{"compound": "Co2NiSi2", "space_group": "R3m", "method": "r2SCAN", "electronic density of states near the Fermi level (within about 0.2 eV) [states/eV per atom]": 0.474}
{"compound": "orthorhombic Fe2Ni", "space_group": "Immm", "system": "(010) in-plane biaxial strain of +2%, no out-of-plane cell relaxation", "method": "PBEsol", "magnetization M [μB/atom]": 1.97}
{"compound": "HfSi5N8", "space_group": "I-4", "method": "PET-OMat-S (machine-learned potential)", "cell volume per atom [Å³/atom]": 10.7}
{"compound": "C9H9ClN2O2", "space_group": "P-1", "system": "+2.4% biaxial strain in the (001) plane, other dimensions held", "method": "optB88-vdW", "calculated band gap [eV]": 2.43}